Calculated properties

compound; space group; method; DOS near EF (about ±0.2 eV) [states/eV per atom]
cubic PdHg; P2_13, No. 198; PBEsol; 0.436